DFT results

MgHfF6 (C2/m) | WC | E_f -3.69 eV atom⁻¹
barium chromium fluoride BaCrF6 (R-3m, #166), +1% (0001) biaxial strain, out-of-plane dimension fixed | r²SCAN+rVV10 (remark: doubtful: the run may have ended in a false, metastable or unconverged electronic or spin state) | density of electronic states g(E) within roughly 0.2 eV on either side of the Fermi level 0.635 states/eV per atom | DOS spin polarization near EF 100 %
ScRuCoIn (F-43m) | GAM | cell volume per atom 16.3 Å³ per atom
alpha-silver gallium oxide, -2% [0001] uniaxial strain | r²SCAN | strain averaged over the two transverse directions 0.499 %
cadmium tin zinc telluride CdSnZn2Te4 (I-4, #82) | PET-OMat-S (machine-learned potential) | cell volume per atom 35.1 Å³ per atom
Nb-Cr compound Nb5Cr (Cmmm, #65) | SevenNet-l3i5 (machine-learned potential) | cell volume per atom 17.5 Å³ per atom
ZrAg2In (F-43m) | r²SCAN | e-ph coupling constant 0.545 | electron mean free path λ (300 K) 4.914 nm
zirconium rhenium tin sulfide ZrReSn2S8 (C2/m, #12) | HSE12s+SOC | cell volume per atom 22.9 Å³ per atom
HfTiO4 (hafnium titanate) (P-421m, #113) | mBEEF | theoretical band-gap energy 2.78 eV; vs experiment: HfTiO4 (orthorhombic, Pbcn): optical gap = 3.42 eV (film, annealed, indirect allowed transition, XPS Hf:Ti 0.38:0.62, optical absorption)
hafnium cobalt palladium germanide Hf2CoPdGe2 (P3m1, #156) | r²SCAN | volumetric mass density 11.29 g/cm3 | average nearest-neighbor distance 2.547 Å | a-axis length 4.147 Å | cell parameter along the c axis 6.592 Å | ⟨d⟩ from the Pd site to its 7 NNs 2.631 Å
Ta4ZrVN6 (P-6) | r²SCAN | volumetric mass density 11.66 g/cm3 | average nearest-neighbor distance 2.073 Å | a-axis length 5.192 Å | cell parameter along the c axis 5.793 Å | ⟨d⟩ from the Zr site to its 6 NNs 2.229 Å
Hf-V compound Hf2V (P4/nmm, #129) | PET-OMat-S (machine-learned potential) | cell volume per atom 19.4 Å³ per atom
Ga5As4Sb (I-4m2), on the lattice of Al5As4Sb | HSE | theoretical band-gap energy 0.91 eV
TiCd2Sn (P4/mmm) | HSE | cell volume per atom 20.0 Å³ per atom
Mg2Si2PSbAs2 (C2, #5) | r²SCAN+rVV10 | hole conductivity effective mass (directional harmonic mean) 0.270 m_0 | energy relative to the composition-weighted average of Mg2Si2PAs3 and Mg2Si2PSb3 in their C2 forms 8.594 meV atom⁻¹
chalcopyrite zinc silicon arsenide, pressurized to 1 GPa | DD-RSH-CAM | theoretical Eg^dir 1.764 eV; vs experiment: ZnSiAs2 (I-42d) at ambient pressure: smallest direct gap = 2.13 eV (300 K, A transition, electroreflectance)